Calculated properties

* Hf2Mo (Cmcm), -1% uniaxial strain along [010]: PBEsol+DMFT largest long-lived d-shell local moment in the paramagnetic state 0.162 μ_B, largest instantaneous d-electron local moment 1.720 μ_B, quasiparticle mass renormalisation 1.060